| Compound | Space group | Theory | Band gap E_g neglecting spin-orbit coupling (r2SCAN) [eV] |
|---|---|---|---|
| C4H14Ga2N2Se5 | #15 | r2SCAN | 1.99 |